Simulation summary

Compound; Symmetry; System; Theory; Energy of the cheapest swap of Ca and Th [eV]
CaTh3As4; Pm-3m; elements: Ca and Th; DFT (r2SCAN); 0.28